Computed values

Within LAK on r2SCAN geometries, an O atom (bonded to 4 In; 2.76 Å from the defect) at two interstitial H from a split H2 (charge 0; as one H on metal and a hydroxyl; the metals nearest to either H are In at 1.8 Å, In at 2.6 Å, In at 2.6 Å, In at 2.6 Å and In at 2.7 Å) in amorphous In-Ga-Zn-O (In:Ga:Zn = 4:1:1) (remark: such values missed their lab check; a learned potential made the glass; the sign means little, as η is near 1) is found to have a ¹⁷O C_Q of -3.41 MHz.

Within rev-vdW-DF2, solid Fe2(StBu)2(NO)4 (molecular crystal in the C2/m structure, primitive cell of 1 formula unit) is found to have a density of 1.728 g/cc, a lattice constant along the unique axis of 12.435 Å and a lowest zone-centre optical phonon wavenumber of 30 cm⁻¹.

the Ruddlesden–Popper (RP) compound Ca<sub>4</sub>Zr<sub>3</sub>O<sub>10</sub> ((001) film at +2% biaxial strain, space group Pc, the ideal Ruddlesden-Popper cell's axes a ≤ b) was studied in DFT (LDA) (remark: the same calculation in r2SCAN+rVV10 missed its lab check; the Ruddlesden-Popper cell can't hold tilts that may lower it; r2SCAN+rVV10 missed a lab check of how strain shifts anatase's soft mode), where its frequency of the soft mode polarized along a equals 181 cm⁻¹, its soft-mode wavenumber along b equals 181 cm⁻¹, its soft-mode frequency along the c axis equals 73 cm⁻¹, its relative weight of the soft mode in the phonon part of the permittivity (E ∥ a) equals 0.09, its b-axis soft-mode contribution normalized to the b-axis ionic dielectric constant equals 0.09 and its soft-mode fraction of the ionic dielectric constant along c equals 0.17.

Within LAK on r2SCAN geometries, a Ga atom (bonded to 5 O and 1 H; to 5 O without the defect; 1.72 Å from the defect) at interstitial H (charge -1; as H on metal; nearest metals Zn at 1.7 Å, Ga at 1.7 Å, Zn at 2.7 Å, Zn at 3.0 Å and Zn at 3.1 Å) in amorphous gallium zinc oxide with an atomic Ga:Zn ratio of 1:2 (remark: such values missed their lab check; a learned potential made the glass; usually not the lowest form at this charge) is found to have a C_Q(⁷¹Ga) of 16.2 MHz.

Within RPBE//rev-vdW-DF2, the reaction H2* + Cl* → HCl* + H* on Al-terminated Al3Ti(110) precovered with 11.4 Cl per nm² (1.4 nm² cell) (remark: not checked against measurements; the surface itself rearranges; an adsorbed state may be short-lived; the layer rearranges into a lower form than its reference; the layer has a lower arrangement that the search missed; may include a further rebuilding of the surface) is found to have a reaction energy with each species adsorbed separately of -0.09 eV.

polar o-ZrO<sub>2</sub> co-doped on the cation sublattice with Ge (6.25%) and Sn (6.25%) (zero external stress, single Zr<sub>28</sub>Ge<sub>2</sub>Sn<sub>2</sub>O<sub>64</sub> SQS cell, concerted ferroelectric switching via tetragonal geometry) was studied in HSE06 on r2SCAN+rVV10 geometries, where its theoretical VBM–CBM gap (at the transition state) equals 5.3 eV.

Within DFT (LDA), B-doped anatase TiO<sub>2</sub> with 1 B on the Ti sublattice and 1 H at interstitial sites per 16 f.u. (lowest-energy arrangement identified, zero stress, space group P1, ideal anatase setting with a ≤ b, monodomain, clamped (constant-strain) response at 0 K) (remark: the same calculation in r2SCAN+rVV10 missed its lab check) is found to have an avg. static dielectric constant κ of 40.0, a static κ along the a axis of 48.9, a b-axis static k value of 46.3 and a static relative permittivity along the c axis of 24.8.

Within DFT-r2SCAN, polar Pca2₁ HfO<sub>2</sub> containing In on 6.25% of cation sites together with compensating O-site vacancies on 1.56% of O sites ((111) layer under equibiaxial strain of 0%, one Hf<sub>30</sub>In<sub>2</sub>O<sub>63</sub> special quasi-random cell, domain-wall-free switching through Pbcm with oxygen displaced across the cation layers) (remark: the same calculation in r2SCAN+rVV10 missed its lab check; real films switch at far lower fields) is found to have an ideal coercive field from the steepest point of the switching energy profile, forward of 20.6 MV/cm and an E<sub>c</sub>,int from the path's maximum slope, backward direction of 19.6 MV/cm.

An ordered alloy with B on 1 of 8 N sites in TiN (space group Fm-3m) (neutral Ti8N7B cell of symmetry Fm-3m) was studied in DFT-r2SCAN, where its average cell edge a reduced to the host unit cell equals 4.261 Å.

An In atom (bonded to 5 O; 3.94 Å from the defect) at interstitial H (charge -1; as H on metal; nearest metals Zn at 1.6 Å, Zn at 1.8 Å, Zn at 2.2 Å, Zn at 3.3 Å and Zn at 3.3 Å) in amorphous In-Zn oxide (In:Zn = 1:5) was studied in DFT-r2SCAN (remark: not checked against measurements; a learned potential made the glass; usually not the lowest form at this charge; includes a lasting rearrangement of the glass; without the cell's charged background, about 0.2 eV higher per unit of positive charge; with the core hole its sign may differ), where its initial-state indium 1s core-electron binding energy minus its mean value in the film without defects equals 0.33 eV and its initial-state ΔBE(In 1s) vs. the same atom without the defect equals -0.06 eV.

CF2 adsorbed on GaN(0001), with three F for every four top Ga atoms (coverage 0.95 per nm², intact) was studied in r2SCAN+rVV10 (remark: not checked against measurements; the slab has an unscreened polarization field; a bond of the surface opens), where its adsorption energy E<sub>ads</sub> (negative = exothermic) equals -2.28 eV.

A chlorine interstitial defect in orthorhombic diantimony triselenide (space group Pnma) was studied in DFT-HSE06 (remark: a lower state may be missing; the guest may have taken a host atom's site; this method missed its lab check), where its trap level E<sub>t</sub> − E<sub>v</sub> (3+/+) equals 0.38 eV, its trap depth E<sub>c</sub> − E<sub>t</sub> (3+/+) equals 1.06 eV, its trap level E<sub>t</sub> − E<sub>v</sub> (+/−) equals 0.76 eV and its trap depth E<sub>c</sub> − E<sub>t</sub> (+/−) equals 0.68 eV.

An added N atom (bonded to 1 Ga at 1.87 Å, 2 In at 2.09 to 2.11 Å and 1 Zn at 2.18 Å; 1.3 Å into the amorphous InGaZnO4 from the interface) at an O vacancy with added N (charge -1; 1.3 Å into the amorphous InGaZnO4 from the interface) in a stack of a-SiO<sub>2</sub>/a-InGaZnO<sub>4</sub> stack was studied in DFT-HSE06 (remark: one small model of the interface), where its ground-state IAO charge of N equals -1.08 e.

The etch step (*O)2SiF2 + F(g) → (*O)SiF3 + *O• (F• breaking the Si-O back bond, from the Si side; once the site has reacted with 1 HF) on α-cristobalite SiO<sub>2</sub>(101) with an F coverage of 4.9 nm⁻² (in-plane supercell area: 1.63 nm2) was studied in r2SCAN+rVV10 (remark: this method missed its lab check on barriers; a barrierless path may exist; semilocal DFT tends to lower or remove radicals' barriers), where its barrier height measured from the adsorbed state equals 0.06 eV, its energy barrier for the back reaction equals 0.56 eV and its overall energy barrier (largest energy rise from any state to any later state) equals 0.06 eV.

Within PBE0-D3(BJ)//ωB97X-D3(BJ), the gas-phase dissociative ionization e⁻ + CoCp(PF3) → CoCp⁺ + PF3 + 2 e⁻ (remark: not checked against measurements) is found to have a thermochemical onset at 0 K of 8.54 eV.

A Ga atom (bonded to 4 O; to 5 O without the defect; 2.10 Å from the defect) at an O vacancy (charge +2; the missing O was bonded to 2 In and 2 Ga; nearest metals Ga at 2.1 Å, In at 2.3 Å, Ga at 2.4 Å, In at 2.7 Å and Ga at 3.3 Å) in amorphous In-Ga-Zn oxide (In:Ga:Zn = 2:3:1) was studied in HSE06 on r2SCAN geometries (remark: such values missed their lab check; a learned potential made the glass; the sign means little, as η is near 1), where its C_Q(⁷¹Ga) equals 18.0 MHz.